First-principles data

Within PET-OMAD-S (machine-learned potential), cubic dititanium carbide (remark: without LO-TO splitting) is found to have a highest phonon wavenumber at q = 0 (without LO–TO splitting) of 710 cm⁻¹.
Zn₂AsBr (space group No. 122) was studied in TASK, where its directional harmonic mean hole mass ⟨1/m<sub>h</sub>*⟩⁻¹ equals 0.766 m₀.
Within rVV10, TaWSe2Te2 (space group P3m1) is found to have a frequency of the lowest Γ-point optical mode (negative values denote imaginary frequencies) of 18.16 cm⁻¹.
Al<sub>6</sub>As<sub>5</sub>N (space group P31m, no. 157) was studied in DFT-r2SCAN, where its formation energy per atom equals -0.68 eV per atom.
Within DFT-HSE06, lithium niobate-type zinc metagermanate (+2% [11-20] uniaxial strain) is found to have a calculated bandgap energy of 3.56 eV.
In<sub>2</sub>AlPd<sub>9</sub> (space group Immm, no. 71) ((001) in-plane biaxial strain of +1.6%) was studied in DFT-r2SCAN, where its a equals 4.197 Å, its cell length b equals 7.414 Å, its lattice parameter c equals 12.09 Å, its crystal density equals 10.72 g/cm3, its mean nearest-neighbour distance equals 2.687 Å and its shortest center-to-vertex distance in the In coordination polyhedron equals 2.774 Å.
Within DFT-r2SCAN, Sn<sub>2</sub>Pb<sub>3</sub>SeTe<sub>4</sub> (space group I4mm, no. 107) (-1.2% [100] uniaxial strain) is found to have a ΔE vs. the undeformed cell of 0.808 meV per atom and a uniaxial stress (tension positive) of -0.633 GPa.
MnPb<sub>2</sub>O<sub>3</sub> (space group Immm, no. 71) was studied in rMS-RPBEl (remark: not the ground state; doubtful: it includes the strain energy of another functional's geometry), where its formation energy per atom equals -0.97 eV per atom.
Within DFT-PBEsol, ordered GeS<sub>0.375</sub>Se<sub>0.125</sub>Te<sub>0.5</sub> (space group R-3m, no. 166) is found to have a formation energy per atom of -0.15 eV per atom.
In<sub>3</sub>AgAs<sub>2</sub>S<sub>2</sub> (space group P-4m2, no. 115) (under an applied pressure of 4.5 GPa) was studied in DFT-HSE06, where its calculated smallest direct gap equals 0.868 eV.
Within MACE-MPA-0 (machine-learned potential), Au<sub>2</sub>RhY (space group I4/mmm, no. 139) is found to have a C<sub>44</sub> of 61.34 GPa, a VRH Poisson's ratio of 0.333, a polycrystalline longitudinal elastic wave velocity v<sub>l</sub> of 3.830 km s⁻¹, a polycrystalline transverse sound velocity of 1.917 km s⁻¹ and a Debye temperature (elastic) of 241.0 K.
Within DFT-PBEsol, Hg2Cd2Se3Te (space group Pm) (+0.75% biaxial strain in the (100) plane) is found to have a frequency of the lowest Γ-point optical mode (negative values denote imaginary frequencies) of 21.33 cm⁻¹.